First-principles data

PBEsol on HSE06 geometries run on monoclinic ZrO2 [P21/c], Nb on Zr's site next to Sr on Zr's site, charge 0, spin 1/2, about C1 symmetry, nucleus: Sr with 7 O at 2.34 to 2.47 Å, part of the defect, 2.38 Å from the atom with the most spin (remark: this charge is never the stable one; the isotropic part lacks core polarization) finished: isotropic hyperfine interaction constant A_iso for ⁸⁷Sr = -13.0 MHz, ⁸⁷Sr anisotropic hyperfine coupling b (A∥ = a + 2b) = -5.44 MHz